Computed values

We ran r²SCAN on the (110) surface of rock-salt PbSe (Fm-3m) (17.5 Å film) and found that its valence band maximum below the vacuum level is 4.76 eV.